Simulation summary

crystal & symmetry & case & method & remark & thermoelectric power (TEP) at 900 K with doping of 1e+18 per cubic centimetre [μV K⁻¹] & thermoelectric power (TEP) at 900 K with doping of 1e+19 per cubic centimetre [μV K⁻¹] & thermoelectric power (TEP) at 900 K with doping of 1e+20 per cubic centimetre [μV K⁻¹] & thermoelectric power (TEP) at 900 K with doping of 1e+21 per cubic centimetre [μV K⁻¹] \\
\hline
trigonal BiCaSbO$_6$ & P-31c, No. 163 & hole transport & r2SCAN + spin-orbit coupling & - & 876 & 678 & 480 & 283 \\
cubic RhBiSe & P2$_1$3, No. 198 & hole transport & r2SCAN + spin-orbit coupling & The undoped crystal's own electrons and holes change the coefficient by 10 μV/K or more up to 10¹⁸ per cm³ at 300 K, up to 10¹⁹ at 600 K and up to 10²⁰ at 900 K, and the second set's often at heavier doping and lower temperature too. Those values hang on the gap, and on giving electrons and holes the same relaxation time. r2SCAN usually makes a gap too narrow. HSE06 gives these bands a gap of 0.54 eV & 50 & 74 & 200 & 118 \\